Computed values

We ran HISS on YAl₃O₆ (R3) (+2.25% uniaxial strain along [0001]) and found that its calculated smallest direct gap is 8.295 eV, its energy relative to the unstrained cell is 4.460 meV/atom and its uniaxial stress, positive in tension is 6.775 GPa. We ran EAM (force field) on Ta₃Pd₂ (I4/mmm) and found that its shear modulus (Hill average) is 50.52 GPa, its Young's modulus (Hill average) is 138.0 GPa, its elastic constant C11 is 206.6 GPa, its elastic constant C12 is 155.9 GPa, its elastic constant C13 is 155.5 GPa and its elastic constant C33 is 196.6 GPa. We ran r2SCAN on Ru₃ZnSiGe (I4/mmm) and found that its volume is 13.1 Å³/atom. We ran PBEsol on Sr₂CoZnO₂Se₂ (P3m1) (-1.5% uniaxial strain along [11-20], other dimensions held) (remark: not the ground state) and found that its energy relative to the unstrained cell is 1.448 meV/atom and its uniaxial stress, positive in tension is -1.685 GPa. We ran r2SCAN-L on YAl (Pm-3m) and found that its volume is 23.0 Å³/atom. We ran MACE-MPA-0 (machine-learned potential) on MoNiGa (I4mm) and found that its formation energy is -0.14 eV/atom. When TaPd₄ (I4/m) is calculated with PBEsol+SOC, the density of states within about 0.2 eV of the Fermi level is 0.801 states/eV per atom. We ran r2SCAN on Fe₇Ga (I4/mmm) (+3% biaxial strain in the (110) plane) and found that its net magnetic moment is 2.27 μB/atom. When Pt₂Pd₃ (I4/mmm) (+1% biaxial strain in the (110) plane) is calculated with SevenNet-l3i5 (machine-learned potential) (remark: without LO-TO splitting), the highest zone-center phonon frequency is 167 cm-1. When ordered Rb₀.₈Cs₀.₂H (R-3m) is calculated with HSE06, the calculated smallest direct gap is 3.666 eV. We ran r2SCAN on NbAg4 (I4/m) (-1% biaxial strain in the (001) plane) and found that its density of states within about 0.2 eV of the Fermi level is 0.864 states/eV per atom, its energy relative to the unstrained cell is 0.976 meV/atom and its mean in-plane stress, positive in tension is -1.083 GPa. We ran PBEsol on RbLiMgTe₂ (I-4m2) and found that its static dielectric constant is 10.0. When Pb₂CdSTe₂ (P-3m1) is calculated with PET-OMat-S (machine-learned potential), the bulk modulus is 44 GPa. When TiSiC2 (P-4m2) is calculated with PBEsol, the volume is 11.6 Å³/atom. We ran rVV10 on InAlSe₂Te (Cm) (+0.8% biaxial strain in the (001) plane) and found that its density of states within about 0.2 eV of the Fermi level is 0.099 states/eV per atom, its energy relative to the unstrained cell is 0.993 meV/atom and its mean in-plane stress, positive in tension is 0.756 GPa. When Pb₃SnTe₄ (C2/m) is calculated with r2SCAN, the mean lattice thermal conductivity at 300 K is 0.748 W/(m K) and the mean lattice thermal conductivity at 300 K with a single isotope of each element is 0.749 W/(m K).